Calculated properties

formula	symmetry	system	theory	remark	surface energy σ [J/m2]
CsRb$_{2}$Ta$_{3}$O$_{12}$B$_{2}$	Amm2, #38	(120) facet	r²SCAN	-	1.1
ordered PbSe$_{0.5}$S$_{0.5}$	R-3m, #166	(10-14) facet	r²SCAN	-	0.2
stannous selenide	P2$_{1}$3, #198	(310) facet	r²SCAN	-	0.2
wolframite-type zinc molybdenum oxide	-	(111) facet	r²SCAN	-	0.6
ordered Cd$_{0.5}$Zn$_{0.5}$SnAs$_{2}$	I-4, #82	(001) facet	r²SCAN+rVV10	-	0.8
strontium nickel cobalt oxide SrNiCo$_{2}$O$_{6}$	Cmcm, #63	(010) facet, spin-paired calculation	r²SCAN+U	-	1.5
aluminum monophosphide	Iba2, #45	(110) facet	r²SCAN	-	0.8
Mn4FeGe3	P-31m	(10-12) surface	r²SCAN	-	1.3
platinum gallium oxide Pt$_{2}$Ga$_{2}$O$_{7}$	C2/m, #12	(100) facet	r²SCAN	-	0.5
lead sulfide Pb$_{2}$S$_{3}$	C2/m, #12	(112) facet	r²SCAN+rVV10	perhaps lowered by a distortion	0.3
Cs$_{2}$Si$_{2}$Te$_{2}$Se$_{3}$	P2$_{1}$3, #198	(110) facet	r²SCAN+rVV10	perhaps lowered by a distortion	0.2
Cs2TlIBr2	P-3m1	(01-12) surface	r²SCAN	-	0.1